Simulation summary

tantalum substituted on the hafnium site at the 180° domain wall on (010) in ferroelectric Pca2_1 Hf<sub>0.5</sub>Zr<sub>0.5</sub>O<sub>2</sub>, tetragonal pattern continued through the wall, zero offset of the polar layers, cation order of alternating c planes, one defect (q = +1) per 53 Å² of wall, located at (0, 0, 0) in the cell of the nonpolar parent
functional: HSE06 on r²SCAN+rVV10 geometries
remark: not checked against measurements; uncorrected for its images' field, which can attract the wall
binding energy to the wall (positive if they attract): 0.192 eV
size of its energy difference between the two domains: 0.001 eV

amorphous InGaZnO4, O atom (neighbours Ga at 1.93 Å (which has 5 O), Zn at 2.15 Å (4 O), In at 2.23 Å (6 O), In at 2.23 Å (4 O); 2.47 Å from the defect) at an O vacancy (charge +2; the missing O was bonded to 1 In, 1 Ga and 1 Zn; nearest metals Ga at 2.1 Å, Zn at 2.1 Å, In at 2.5 Å, Ga at 3.0 Å and Zn at 3.4 Å), 1 eV broadening, energy scale calibrated to ZnO's measured peak
functional: r²SCAN with a full core hole
remark: not checked against measurements; a learned potential made the glass
peak cross-section of the O K-edge absorption (1st of 4 peaks): 1.14 Mb
peak cross-section of the O K-edge absorption (2nd of 4 peaks): 0.99 Mb
peak cross-section of the O K-edge absorption (3rd of 4 peaks): 0.56 Mb
peak cross-section of the O K-edge absorption (4th of 4 peaks): 0.46 Mb